DFT results

## vtms adsorbed on Al/Cu-terminated θ-CuAl2(101), vtms: vinyltrimethylsilane, SiC5H12
r²SCAN+rVV10//rev-vdW-DF2 results
remark: the same calculation in rev-vdW-DF2 missed its lab check on binding energies
harmonic free energy of adsorption at 10 Pa (200 °C): 0.33 eV
harmonic free energy of adsorption at 10 Pa (300 °C): 0.61 eV
harmonic free energy of adsorption at 10 Pa (400 °C): 0.89 eV

## CH3 adsorbed on tetragonal MoSi2(110) with mixed Mo/Si termination
rev-vdW-DF2 results
remark: this method missed its lab check on binding energies
harmonic free energy of adsorption at 10 Pa (200 °C): -0.78 eV
harmonic free energy of adsorption at 10 Pa (300 °C): -0.53 eV
harmonic free energy of adsorption at 10 Pa (400 °C): -0.28 eV